Relaxed structures from a DFT study of Hf on Si's site next to P on Si's site in Si3N4 (P63/m)

They can include metastable forms, forms that only their symmetry keeps from distorting, and reference structures, such as a clean host or a free molecule. Many lattices were held, and may come from another functional. Learned potentials proposed many of the starting structures, and made any amorphous part.

A supercell with the defect (1 Hf, 96 N, 1 P and 70 Si atoms, net moment 1 μB), relaxed in HSE06:
168
Lattice="0 -13.173 0 11.4082 -6.5865 0 -3.8027 6.5865 11.6245" pbc="T T T"
N 8.64 -15.358 0.727
Si 5.401 -14.669 0.729
Si 10.026 -14.317 0.699
N 5.217 -12.959 0.73
N 8.982 -11.196 0.719
N 1.375 -11.138 0.736
Si -0.217 -10.479 0.727
Si 7.393 -10.51 0.722
N -0.007 -8.765 0.714
N 4.824 -8.757 0.737
N 7.608 -8.795 0.742
Si 1.59 -8.11 0.727
Si 9.196 -8.111 0.74
Si 6.234 -7.752 0.744
N 1.411 -6.382 0.731
N 9.017 -6.387 0.732
N 5.174 -4.588 0.722
Si 3.575 -3.921 0.73
N 1.07 -2.166 0.78
N 3.74 -2.153 0.772
P 2.398 -1.161 0.87
N 9.992 -13.37 2.138
N 10.385 -17.584 2.178
Si 7.811 -15.855 2.165
N 6.215 -15.152 2.174
N 2.366 -13.426 2.246
Si 5.186 -12.017 2.184
Si 2.194 -11.641 2.167
Si 9.81 -11.648 2.172
N 3.795 -10.994 2.183
N 6.583 -10.998 2.176
Si 4.01 -9.27 2.179
N 2.428 -8.558 2.179
N 10.047 -8.55 2.191
N 6.191 -6.787 2.183
Si 1.377 -5.44 2.183
Si 8.985 -5.432 2.18
Si 6.009 -5.063 2.179
N 0 -4.392 2.185
N 2.778 -4.409 2.184
N 7.599 -4.395 2.167
Si 0.208 -2.687 2.226
N 8.616 -15.359 3.608
Si 5.394 -14.698 3.635
Si 10.017 -14.335 3.567
N 5.208 -12.974 3.631
N 1.369 -11.227 3.636
N 8.979 -11.184 3.615
Si -0.214 -10.504 3.631
Si 7.393 -10.49 3.627
N -0.004 -8.788 3.611
N 4.823 -8.77 3.626
N 7.604 -8.774 3.633
Si 1.589 -8.111 3.63
Si 9.198 -8.102 3.643
Si 6.219 -7.739 3.633
N 1.409 -6.384 3.632
N 9.016 -6.378 3.633
N 5.173 -4.618 3.629
Si 3.589 -3.924 3.642
N 3.802 -2.207 3.644
N 1.017 -2.194 3.671
Si 2.419 -1.189 3.71
N -1.432 -6.786 4.975
Si 5.186 -12.021 5.085
Si 2.212 -11.655 5.093
N 3.802 -10.983 5.083
N 6.581 -10.992 5.075
Si 4.016 -9.267 5.079
N 2.43 -8.559 5.079
N 6.181 -6.787 5.079
Si 1.372 -5.436 5.087
Si 8.988 -5.431 5.087
Si -1.609 -5.06 5.078
Si 6.013 -5.065 5.082
N -0.007 -4.398 5.095
N 2.779 -4.42 5.089
N 7.603 -4.397 5.069
Si 0.198 -2.685 5.119
Si 7.814 -2.683 5.07
N -1.373 -1.957 5.094
N 6.227 -1.979 5.078
N 2.404 -0.208 5.117
N -1.015 2.173 5.089
Si -1.39 -7.736 6.409
N 8.626 -15.364 6.51
N 5.218 -12.977 6.533
N 1.382 -11.209 6.549
N 8.982 -11.099 6.505
Si -0.205 -10.497 6.543
Si 7.385 -10.468 6.526
N 0.003 -8.777 6.519
N 4.841 -8.777 6.522
N 7.595 -8.755 6.54
Si 1.6 -8.102 6.535
Si 9.191 -8.102 6.545
Si 6.218 -7.727 6.532
N 1.418 -6.378 6.537
N 9.012 -6.377 6.539
N 5.178 -4.618 6.534
Si 3.588 -3.933 6.546
N 3.803 -2.217 6.539
Si 5.393 -1.532 6.536
N 1.019 -2.162 6.553
Si 2.436 -1.169 6.56
N -1.395 -6.649 7.665
Si 5.196 -12.029 7.988
N 3.813 -10.99 7.989
N 6.576 -10.981 7.979
Si 4.048 -9.279 7.976
N 2.495 -8.525 7.966
N 6.177 -6.783 7.984
Si 1.346 -5.427 7.989
Si 6.021 -5.057 7.985
Si -1.586 -5.009 7.971
N 2.785 -4.443 8.005
N 7.61 -4.391 7.978
N 0.012 -4.34 8.002
Si 7.82 -2.668 7.989
Si 0.217 -2.64 8.01
N 6.225 -1.978 7.982
N -1.375 -1.95 8.001
N 2.438 -0.226 7.999
Si -2.419 1.159 7.99
Si 2.232 1.489 7.99
N -1.003 2.157 7.994
Si 7.37 -10.479 9.442
N 4.835 -8.775 9.442
N 7.598 -8.764 9.442
Si 1.688 -8.148 9.44
Si 6.22 -7.728 9.433
Hf -1.193 -7.515 9.442
N 1.293 -6.425 9.448
N -2.468 -4.615 9.445
N 5.193 -4.602 9.441
Si 3.599 -3.919 9.444
Si -2.217 -1.509 9.449
Si 5.414 -1.53 9.45
N -2.4 0.217 9.449
N 5.231 0.198 9.446
N 1.392 1.842 9.448
Si -0.159 2.597 9.444
N -2.848 4.418 9.445
N 0.215 -8.94 9.461
N 3.817 -2.205 9.459
N 1.027 -2.143 9.459
Si 2.446 -1.155 9.463
Si 5.191 -12.026 10.9
N 3.808 -10.987 10.9
N 6.574 -10.983 10.902
Si 4.043 -9.277 10.902
N 2.48 -8.527 10.928
N 6.186 -6.778 10.88
Si 1.363 -5.424 10.898
Si -1.569 -5.055 10.889
Si 6.021 -5.052 10.895
N 0.015 -4.359 10.912
N 2.791 -4.439 10.888
N 7.616 -4.38 10.934
Si 0.215 -2.652 10.904
Si 7.825 -2.664 10.887
N -1.373 -1.955 10.898
N 6.24 -1.966 10.925
N 2.428 -0.22 10.926
Si -2.422 1.156 10.904
Si 2.226 1.495 10.907
N -1.011 2.167 10.902
N -1.411 -6.718 11.304
